HSE06-D3(BJ)//r2SCAN+rVV10 with a ωB97M-V cluster correction gives the reaction SiH3Cl(g) → SiH3* + Cl* (dissociative adsorption; SiH3 goes to the Ge atom and Cl to the Sn atom) at neighbouring atoms of two dimers in one row (bare Ge and bare Sn) on 2×1-reconstructed Ge(001), otherwise H-terminated (2.56 nm² supercell) (remark: not checked against measurements) an adsorption energy before reaction (negative if bound) of -0.60 eV and an energy change on going from the separated reactants to the product of -1.80 eV.

r2SCAN+rVV10 predicts that the etch step SF4(g) → F (on 1 Ge) + SF3 (on 1 Ge) (SF4 breaking its S-F bond) on bare Ge(111), with adatoms and rest atoms (2×2) (cell area 1.66 nm²) (remark: not checked against measurements) has a reactant adsorption energy (negative if bound) of -0.47 eV and an E_rxn (product minus isolated reactants) of -2.27 eV.

rev-vdW-DF2//r2SCAN+rVV10 gives the reaction NH3(g) → NH2* + H* (dissociative adsorption; NH2 goes to the Ga atom and H to the Sb atom) at two bonded surface atoms (bare Ga and bare Sb) on bare GaSb(110) surface (1.58 nm² supercell) (remark: not checked against measurements) an adsorption energy before reaction (negative if bound) of -1.02 eV and an energy change on going from the separated reactants to the product of 0.38 eV.

rev-vdW-DF2//r2SCAN+rVV10 predicts that the reaction Si-H* + La(iPrCp)3 → Si-La(iPrCp)2* + iPrCpH (ligand exchange on a hydrogen-ended surface) on Si(100)-(2×1):H (one H per dimer atom) (cell area 1.18 nm²) (remark: not checked against measurements) has a reactant adsorption energy (negative if bound) of -1.03 eV, a reaction energy from separated reactants to separated products of 0.59 eV, a reaction energy from separated reactants to separated products at the most favorable site found of 0.48 eV, a ΔE_rxn from separated reactants to products still adsorbed on the surface of 0.02 eV and a ΔE_des (gaseous product) of 0.57 eV.

HSE06-D3(BJ)//r2SCAN+rVV10 gives the etch step *InF + F2(g) → *InF-F + F (on 1 As), where F is shared with In (F2 splitting its F-F bond; once the site has reacted with 1 F2) on clean InAs(110) slab (1.57 nm² supercell) (remark: not checked against measurements) an adsorption energy before reaction (negative if bound) of -0.01 eV and an energy change from the separated reactants to the product of -5.40 eV.

rev-vdW-DF2//r2SCAN+rVV10 predicts that the etch step (*Si)GeCl3 + H(g) → *Si• + GeHCl3(g) (H• breaking the last Ge-Si back bond, from the Ge side; once the site has reacted with 2 Cl2) on (2×1)-reconstructed Si0.5Ge0.5(100) surface with each dimer atom terminated by one chlorine atom (at a site with one Ge that starts bonded to Cl at 2.18, Cl at 2.18, Cl at 2.20, Cl at 2.77 and Si at 2.53 Å, whose 2.53 Å bond breaks, 1.22 nm² cell) (remark: not checked against measurements; includes the strain of a crowded layer; one random arrangement of the alloy) has a reactant adsorption energy (negative if bound) of -0.04 eV and a reaction energy from separated reactants to separated products at the most favorable site found of -3.19 eV.

HSE06-D3(BJ)//r2SCAN+rVV10 predicts that the reaction O-AlMe(OiPr)* + H2O2 → O-Al(OMe)(OiPr)* + H2O (oxidant's insertion; following O-H* + AlMe2(OiPr) → O-AlMe(OiPr)* + CH4; the grafted Al is bonded to one O and one OH of the surface) on α-cristobalite SiO2(101) surface with 4.9 single silanol groups/nm² (cell area 1.63 nm²) (remark: not checked against measurements) has a reactant adsorption energy (negative if bound) of -0.81 eV, a reaction energy from separated reactants to separated products of -3.72 eV, a reaction energy from separated reactants to separated products at the most favorable site found of -3.82 eV, a ΔE_rxn from separated reactants to products still adsorbed on the surface of -4.18 eV and a ΔE_des (gaseous product) of 0.47 eV.

rev-vdW-DF2//r2SCAN+rVV10 gives the ligand transfer F* + TiCl4 → Cl* + TiFCl3, which hands Cl to a top La atom (originally bonded to 9 F; already with 2 Cl in place of as many F) on LaF3(0001) (1.33 nm² supercell) (remark: not checked against measurements) an adsorption energy before reaction (negative if bound) of -0.95 eV.

r2SCAN+rVV10 predicts that the ligand transfer F* + SiHCl(CH3)2 → H* + SiFCl(CH3)2, which hands H to a top Hf atom (originally bonded to 6 F) on HfF4 in the amorphous phase (1.39 nm² supercell) (remark: not checked against measurements; one site of one small amorphous model) has an adsorption energy before reaction (negative if bound) of -0.88 eV, a reaction energy from the separated reactants to the separated products of 0.90 eV, a reaction energy to the adsorbed products, referenced to the separated reactants, excluding desorption of 0.09 eV and an E_des(product) of 0.81 eV.

RPBE//r2SCAN+rVV10 gives the reaction N-H* + SiH3(NEt2) → N-SiH3* + HNEt2 (first ligand exchange) on β-Si3N4(0001) slab with 6.0 NH2 and 6.0 NH surface sites per nm² (cell area 1.50 nm²) (remark: not checked against measurements) a reactant adsorption energy (negative if bound) of 0.28 eV, a reaction energy from separated reactants to separated products of -0.23 eV, a ΔE_rxn from separated reactants to products still adsorbed on the surface of 0.19 eV and a ΔE_des (gaseous product) of -0.42 eV.

rev-vdW-DF2//r2SCAN+rVV10 gives the reaction N-H* + MoO2Cl2 → N-MoO2Cl* + HCl (first ligand exchange) on θ-TaN(0001), with a full layer of NH in the places of the next N (0.89 nm² cell) (remark: not checked against measurements; a structure isn't fully relaxed; its electronic state is in doubt) an adsorption energy before reaction (negative if bound) of -0.68 eV, a reaction energy to the adsorbed product state, referenced to the separated reactants, before desorption of -1.26 eV and an energy required to desorb the gaseous product of 0.47 eV.

rev-vdW-DF2//r2SCAN+rVV10 predicts that the ligand transfer F* + CCl4 → Cl* + CFCl3, which hands Cl to a top Hf atom (originally bonded to 5 F and 1 O) on amorphous HfO2 with 6.7 F/nm² (1.19 nm² supercell) (remark: not checked against measurements; one patch of a glass that a learned potential made; the surface is metastable, as it has a lower form) has an adsorption energy before reaction (negative if bound) of -0.60 eV, a reaction energy from the separated reactants to the separated products of 0.09 eV, a reaction energy to the adsorbed products, referenced to the separated reactants, excluding desorption of -0.46 eV and an E_des(product) of 0.56 eV.